{"compound": "diffusion of the Cu self-interstitial along the coincidence interface of Al-terminated θ-CuAl2(001) with TiN(001)", "system": "matched at 1:4 surface cells, rotated by 0°, TiN strained by 0.3% and 0.3%", "method": "RPBE", "remark": "the same calculation in r2SCAN missed its lab check; an idealized interface", "segregation energy relative to the same defect in bulk CuAl2 (negative = favourable) [eV]": -1.32}